DFT results

r²SCAN gives potassium tin oxide (K2Sn3O7) (Pnma, orthorhombic) a bulk modulus of 96 GPa.
HSE06+D3 predicts that a neutral Se vacancy in BiAlSe3 (Ama2) (Se-rich) has a formation energy of 2.76 eV.
r²SCAN predicts that L12 Ni3In has a spin polarisation of the current, negative for the minority spin of 10 %, a lowest plasma frequency of any direction of 4.52 eV, a highest plasma frequency of any direction of 4.52 eV, a resistivity times mean free path of 11.4 10⁻¹⁶ Ω m², a resistivity times mean free path, along the best axis of 11.4 10⁻¹⁶ Ω m² and a resistivity times mean free path, along the worst axis of 11.4 10⁻¹⁶ Ω m².
r²SCAN gives the Li-Ag-Sn compound Li2AgSn2 (I4_1/amd, tetragonal) a formation energy of -0.33 eV per atom.
r²SCAN predicts that Li3Rh2Zn4 (P-3m1) has a magnetic moment of 0.00 μB per atom.
r²SCAN gives cerium iridium germanide (CeIrGe) (Pnma, orthorhombic) a bulk modulus of 125 GPa.
r²SCAN gives zirconium antimonide (ZrSb) (P2_13, cubic) a density of 7.74 g/cm³, an energy above competing phases of 9 meV/atom, a cohesive energy of 4.91 eV/atom and a states at Fermi level of 0.44 per eV per atom.
r²SCAN predicts that lacunar spinel GaMo4S8 (F-43m, cubic) has a density of 5.03 g/cm³, an energy above competing phases of -12 meV/atom and a cohesive energy of 4.70 eV/atom.